First-principles data

Task: estimate the ωB97X-D3(BJ) result for gaseous Al(SiF2CH3)(CH3)2.
Answer: total dipole moment 2.72 D

Q: What does ωB97M-V//ωB97X-D3(BJ) give for the gas-phase dissociation SiMe3Et⁺ → SiMe3 + C2H5⁺ (remark: not checked against measurements)?
A: The ΔE$_{diss}$(0 K) is 3.03 eV.

Q: What does ωB97M(2)//PBE0-D3(BJ) give for the gas-phase reaction Al(OEt)3 + NH3 → Al(NH2)(OEt)2 + EtOH (remark: not checked against measurements)?
A: The molar enthalpy of reaction, Δ_rH_m, at 298 K is 44.2 kJ/mol.

Task: estimate the ωB97M-V//ωB97X-D3(BJ) result for the gas-phase dissociation AlH3⁺ → AlH2 + H⁺ (remark: not checked against measurements).
Answer: ΔE$_{diss}$(0 K) 6.72 eV